{"compound": "beta-MgMoO4", "system": "selenium at the oxygen position (Se_{O}) (site 1 of 5), 1-in-32 replacement", "method": "DFT-HSE06", "substitution energy [eV]": 5.01}